| crystal | case | method | remark | result |
|---|---|---|---|---|
| reaction Ru(PhEt)(chd)* → Ru(cyclo[C(CH2CH2)CHCHCHCHCH])(chd)* + H* on Ru(10-15) precovered with 5.9 CO per nm² | 1.69 nm² cell, PhEt: ethylbenzene, chd: 1,3-cyclohexadiene | RPBE//rev-vdW-DF2 | - | energy of the transition state relative to the gas-phase reactant 1.63 eV; energy of the transition state less that on the clean surface, both relative to the gas 3.42 eV |
| reaction Ir(MeCp)(chd)* → Ir(cyclo[C(CH2)CHCHCHCH])(chd)* + H* on Ir(211) precovered with 5.5 H per nm² | 1.82 nm² cell, chd: 1,3-cyclohexadiene | r2SCAN+rVV10//rev-vdW-DF2 | the same calculation in rev-vdW-DF2 missed its lab check on clean surfaces' barriers | energy of the transition state relative to the gas-phase reactant -3.72 eV |
| formation of Rh(CH2CHCH)(CO)2* and H* from Rh(CH2CHCH2)(CO)2* on the Al/Rh-terminated RhAl(110) slab with C2H5 preadsorbed at a surface density of 4.0 nm⁻² | surface cell area 1.01 nm² | r2SCAN+rVV10//rev-vdW-DF2 | the same calculation in rev-vdW-DF2 missed its lab check on clean surfaces' barriers; the barrier may be too high, as the path starts above the reactants' lowest state; the layer rearranges into a higher form than its reference, and a lower one may exist | energy of the transition state relative to the gas-phase reactant -1.31 eV; energy of the transition state less that on the clean surface, both relative to the gas 0.92 eV |
| cleavage of SiHCl3* into SiHCl2* + Cl* on a NbSi2(10-12) slab terminated by Si and pre-covered by 3.9 CH3O per nm² | surface cell area 1.53 nm² | optB88-vdW//rev-vdW-DF2 | the same calculation in rev-vdW-DF2 missed its lab check on clean surfaces' barriers; the path may rise further; only an estimate, as no saddle converged | energy of the transition state relative to the gas-phase reactant -0.25 eV |
| the reaction HCOOH* → HCO* + OH* on Mo(110) precovered with 2.9 (CH3)3CN per nm² | 1.75 nm² cell | optB88-vdW//rev-vdW-DF2 | the same calculation in rev-vdW-DF2 missed its lab check on clean surfaces' barriers; any barrier to entering the layer is left out | energy of the transition state relative to the gas-phase reactant -1.02 eV |
| Al(CH3)2Cl* → Al(CH3)Cl* + CH3* on Al-terminated Al3Ta(110) with 3.6 N(CH3)2 nm⁻² preadsorbed | surface cell area 1.4 nm² | RPBE//rev-vdW-DF2 | the layer rearranges into a higher form than its reference, and a lower one may exist | energy of the transition state relative to the gas-phase reactant 1.61 eV |
| reaction NiCp(NO)* → Ni(NO)* + (Cp)* on Ni-terminated δ-Ni2Si(100) (axes b < a < c) precovered with 13.4 Si per nm² | surface cell area 1.05 nm² | RPBE//rev-vdW-DF2 | the barrier may be too high, as the path starts above the reactants' lowest state; the surface itself rearranges; DFT didn't follow the whole path | energy of the transition state relative to the gas-phase reactant 0.08 eV |
| bond scission in RhCl(CO)2* to give RhCl(CO)* and CO* on Rh(111) with a pre-existing C2H5 adlayer of density 5.0 nm⁻² | surface cell area 1.01 nm² | r2SCAN+rVV10//rev-vdW-DF2 | the same calculation in rev-vdW-DF2 missed its lab check on clean surfaces' barriers; the saddle has no imaginary mode on a rigid slab; the slab's lower magnetic state isn't used; the top lies below the separated reactants or products | energy of the transition state relative to the gas-phase reactant -2.85 eV; energy of the transition state less that on the clean surface, both relative to the gas 0.98 eV |
| reaction Si2H6* → 2 SiH3* on Si-terminated NiSi2(111) precovered with 1.7 PF3 per nm² | surface cell area 1.15 nm² | RPBE//rev-vdW-DF2 | only an estimate, as no saddle converged | energy of the transition state relative to the gas-phase reactant 1.22 eV; energy of the transition state less that on the clean surface, both relative to the gas -0.05 eV |
| elementary step Al(CH3)3* → Al(CH3)2* + CH3* over the Al termination of Al3Ti(110) in the presence of preadsorbed fluorine (15.0 atoms/nm²) | surface cell area 1.4 nm² | rev-vdW-DF2 | this method missed its lab check on clean surfaces' barriers; the layer has a lower arrangement that the search missed; the saddle has no imaginary mode on a rigid slab; the surface itself rearranges; may include a further rebuilding of the surface; any barrier to entering the layer is left out; the saddle is mainly another motion than the bond's breaking | energy of the transition state relative to the gas-phase reactant -0.13 eV |
| reaction H2* → 2 H* on Si-terminated IrSi(011) (axes b < a < c) precovered with 15.3 Si per nm² | surface cell area 1.57 nm² | rev-vdW-DF2 | this method missed its lab check on clean surfaces' barriers; the layer is metastable | energy of the transition state relative to the gas-phase reactant 0.54 eV |
| the reaction SiH3N(CH3)2* → N(CH3)2* + SiH3* on Si-terminated tetragonal MoSi2(112) precovered with 1.8 C6H6 per nm² | 1.65 nm² cell | optB88-vdW//rev-vdW-DF2 | the same calculation in rev-vdW-DF2 missed its lab check on clean surfaces' barriers; the barrier may be too high, as the path starts above the reactants' lowest state; the surface itself rearranges; any barrier to entering the layer is left out | energy of the transition state relative to the gas-phase reactant 0.29 eV |